rev-vdW-DF2//r2SCAN+rVV10 predicts that an inhibitor layer of butylsilane (bound by SiH3(nBu) → SiC4H11* + ½ H2) on Cu(111) (clean surface) (surface cell area 1.48 nm²) (remark: r2SCAN+rVV10 missed its lab check on layers' densities and losses; a denser layer of further products may form) has a differential reaction energy per molecule between coverages of 5.4 and 6.1 nm⁻² of -0.94 eV.